otherwise hydrogen-terminated Si(110) surface, reaction SiH2Cl2(g) → SiH2Cl* + Cl* (dissociative adsorption; SiH2Cl goes to the Ge atom and Cl to the Si atom) at two bonded surface atoms (bare Si and bare Ge), 1.25 nm² cell; r2SCAN+rVV10; length of the new Si-Ge bond in the product 2.40 Å; length of the new Cl-Si bond in the product 2.09 Å
clean Ge(001)-2×1, reaction Si2H6(g) → SiH3* + SiH3* (dissociative adsorption; the two halves go to the two atoms of one dimer) at whichever two nearby dimer atoms give the lowest path (bare Ge and bare Ge), 2.56 nm² cell; r2SCAN+rVV10; length of the new Si-Ge bond in the product (shorter of two) 2.37 Å; length of the new Si-Ge bond in the product (longer of two) 2.38 Å